Computed values

aqueous Si-N scission of Si(NH2)3-N(SiH3)2 (SiN cluster model) by 2 HF (extra explicit H2O: 3, etchant: 1 mol/L, preassociated, mechanism: associative) was studied in B3LYP-D4/C-PCM (remark: this method missed its lab check; probably overstates the barrier, as another protonated group would leave first; another path, with a much lower barrier, may be taken instead; ωB97M-V's Si-N barriers are far below those from measured etch rates), where its Gibbs energy rise at 25 °C (between the two points that set ωB97M-V's barrier) equals 73.4 kJ/mol. Within B3LYP-D4/C-PCM, the splitting of the Ge-Ge bond by HF under aqueous conditions in the GeH2F-GeH3 cluster representing germanium (3 added explicit waters, c(etchant) = 1 mol/L, along the associative path) (remark: this method missed its lab check; ωB97M-V's barriers for Ge and SiGe are far above those from measured etch rates) is found to have a Gibbs energy rise at 25 °C (between the two points that set ωB97M-V's barrier) of 150.4 kJ/mol. B–F bond cleavage in [B(OH)F2-F]⁻ by OH⁻ in aqueous solution (3 additional explicit water molecules, 1 M etchant, dissociative pathway) was studied in B3LYP-D4/C-PCM (remark: this method missed its lab check; continuum solvation is poor at so high a charge), where its Gibbs energy rise at 25 °C (between the two points that set ωB97M-V's barrier) equals 77.9 kJ/mol. Within B3LYP-D4/C-PCM, the aqueous cleavage of the Si-N bond of Si(OH)3-NHSi(CH3)3 (a cluster model of SiCN) by water (3 further explicit waters, in pure water, associative path) (remark: this method missed its lab check; ωB97M-V's Si-N barriers are far below those from measured etch rates) is found to have a Gibbs energy rise at 25 °C (between the two points that set ωB97M-V's barrier) of 80.2 kJ/mol. the aqueous oxidation of the Si-H bond of Si(SiH3)3-H (a cluster model of silicon) by H2O2 with NH3 (3 further explicit waters, etchant at 1 mol/L, its parts already together, multistep oxidation) was studied in B3LYP-D4/C-PCM (remark: this method missed its lab check), where its Gibbs energy rise at 25 °C (between the two points that set ωB97M-V's barrier) equals 114.2 kJ/mol. aqueous Zr-O scission with OH⁻ as the etching species (Zr(OH)3-OZr(OH)3 cluster for ZrO2) (with 3 extra water molecules treated explicitly, 1 mol L⁻¹ etchant, via hydrolysis) was studied in B3LYP-D4/C-PCM (remark: this method missed its lab check; the metal has fewer neighbors than in many solids, so may react far more easily than its film; the metal may hold too few waters; ωB97M-V's barriers on metals are below measured ones; forms with a further bridge, which can be much lower, were left out), where its Gibbs energy rise at 25 °C (between the two points that set ωB97M-V's barrier) equals 46.2 kJ/mol. aqueous-phase scission of the tin–oxygen bond in Sn(OH)3-OSn(OH)3 (a molecular model for SnO2) by HF (4 additional explicit H₂O, etchant at 1 mol L⁻¹, path starting with binding of the new group at the metal center) was studied in B3LYP-D4/C-PCM (remark: this method missed its lab check; the metal has fewer neighbors than in many solids, so may react far more easily than its film; the metal may hold too few waters; ωB97M-V's barriers on metals are below measured ones; forms with a further bridge, which can be much lower, were left out), where its Gibbs energy rise at 25 °C (between the two points that set ωB97M-V's barrier) equals 57.8 kJ/mol. aqueous-phase scission of the gallium–phosphorus bond in Ga(OH)2(H2O)-PH2 (a molecular model for GaP) by H3PO4 (3 additional explicit H₂O, etchant at 1 mol L⁻¹, path starting with binding of the new group at the metal center) was studied in B3LYP-D4/C-PCM (remark: this method missed its lab check; the metal has fewer neighbors than in many solids, so may react far more easily than its film; the metal may hold too few waters; ωB97M-V's barriers on metals are below measured ones), where its Gibbs energy rise at 25 °C (between the two points that set ωB97M-V's barrier) equals 60.5 kJ/mol. Within B3LYP-D4/C-PCM, the aqueous-phase reaction of OH⁻ and N(CH3)4⁺ with the silicon cluster model Si(OH)3-SiH3 that breaks the Si–Si bond (extra explicit H2O: 3, etchant: 1 mol/L, preassociated, mechanism: associative) (remark: this method missed its lab check) is found to have a Gibbs energy rise at 25 °C (between the two points that set ωB97M-V's barrier) of 69.1 kJ/mol. the aqueous cleavage of the Si-C bond of Si(OH)3-CH2Cl (a cluster model of a low-k film, as made or after a plasma) by HF (3 added explicit waters, c(etchant) = 1 mol/L, along the associative path) was studied in B3LYP-D4/C-PCM (remark: this method missed its lab check), where its Gibbs energy rise at 25 °C (between the two points that set ωB97M-V's barrier) equals 157.9 kJ/mol. the aqueous cleavage of the Si-Si bond of Si(OH)-Si at a corner of a ten-atom cage cut from silicon and capped with H, as on a (111) face (a cluster model of silicon) by F⁻ (3 added explicit waters, c(etchant) = 1 mol/L, along the associative path) was studied in B3LYP-D4/C-PCM (remark: this method missed its lab check), where its Gibbs energy rise at 25 °C (between the two points that set ωB97M-V's barrier) equals 76.4 kJ/mol. the aqueous cleavage of the Si-Si bond of SiH-Si across the dimer of a nine-atom cage cut from Si(100) and capped with H (a cluster model of silicon) by HF (adduct-free direct pathway, 1 M etchant, 3 added explicit waters) was studied in B3LYP-D4/C-PCM (remark: this method missed its lab check; rough, as its top isn't a saddle), where its Gibbs energy rise at 25 °C (between the two points that set ωB97M-V's barrier) equals 112.0 kJ/mol. F⁻-mediated hydrolysis of the Si–Ge linkage in the SiGe model compound Si(GeH3)(OH)2-GeH3 under aqueous conditions (adduct-free direct pathway, 1 M etchant, 3 added explicit waters) was studied in B3LYP-D4/C-PCM (remark: this method missed its lab check; ωB97M-V's barriers for Ge and SiGe are far above those from measured etch rates), where its Gibbs energy rise at 25 °C (between the two points that set ωB97M-V's barrier) equals 76.7 kJ/mol. the aqueous cleavage of the Si-H bond of Si(GeH3)3-H (a cluster model of SiGe) by OH⁻ (3 further explicit waters, etchant at 1 mol/L, associative path) was studied in B3LYP-D4/C-PCM (remark: this method missed its lab check), where its Gibbs energy rise at 25 °C (between the two points that set ωB97M-V's barrier) equals 101.6 kJ/mol. Within B3LYP-D4/C-PCM, the aqueous cleavage of the In-O bond of In(OH)2(H2O)-OSn(OH)3 (a cluster model of an oxide of In, Ga, Zn or Sn, such as IGZO or ITO) by water (pure-water hydrolysis, 3 explicit water molecules added) (remark: this method missed its lab check; the metal has fewer neighbors than in many solids, so may react far more easily than its film; the metal may hold too few waters; ωB97M-V's barriers on metals are below measured ones; forms with a further bridge, which can be much lower, were left out) is found to have a Gibbs energy rise at 25 °C (between the two points that set ωB97M-V's barrier) of 35.5 kJ/mol. the aqueous cleavage of the Ge-H bond of Ge(SiH3)(OH)2-H (a cluster model of SiGe) by HF2⁻ (3 further explicit waters, etchant at 1 mol/L, associative path) was studied in B3LYP-D4/C-PCM (remark: this method missed its lab check; ωB97M-V's barriers for Ge and SiGe are far above those from measured etch rates), where its Gibbs energy rise at 25 °C (between the two points that set ωB97M-V's barrier) equals 117.3 kJ/mol.